Compound & Symmetry & Case & measured & Functional & Result \\
\hline
Mn₃Fe₃Ga₂ & P4̄m2 & (112)-oriented surface & - & DFT (r2SCAN) & work function Φ 4.7 eV \\
Y₇Ni₄ScF₃₂ & Cm & - & - & r2SCAN+U & heat of formation -3.8 eV/atom \\
α-MgSO₄ & - & - & density 2.93 g/cm³; MgSO4 (phase not stated): cohesive energy 4.668 eV per atom (from formation enthalpy) & DFT (r2SCAN) & calculated density 3.04 g/cm^3; energy relative to competing phases -78 meV per atom; atomisation energy per atom 4.77 eV/atom \\
Ga5Pb & Cmmm & (001) surface & - & DFT (r2SCAN) & work function Φ 4.1 eV \\